Computed values

## Sc3Rh2In3 (P-62m)
r2SCAN results
volume: 19.7 Å³ per atom